{"formula": "amorphous In-Zn-O with In:Zn = 5:1", "case": "In atom (bonded to 6 O; 2.84 Å from the defect) at an O vacancy holding two H (charge +2; as one H on metal and a hydroxyl; the missing O was bonded to 3 In; nearest metals In at 1.9 Å, In at 2.2 Å, In at 2.7 Å, In at 3.1 Å and In at 3.3 Å)", "xc": "DFT (r2SCAN)", "remark": "not checked against measurements; a learned potential made the glass; without the cell's charged background, about 0.2 eV higher per unit of positive charge; with the core hole its sign may differ", "initial-state In 1s core-level binding energy shift relative to the In average in the defect-free film [eV]": -0.14, "defect-induced initial-state shift in the In 1s binding energy of the same atom [eV]": 0.09}